First-principles data

cubic Si$_2$O(SO$_4$)$_3$ (space group No. 206) / r²SCAN / computed bandgap energy 6.06 eV
monoclinic CsTi$_2$ICl$_4$ (space group No. 12) / r²SCAN+U+rVV10 / magnetic moment 0.00 Bohr magnetons per atom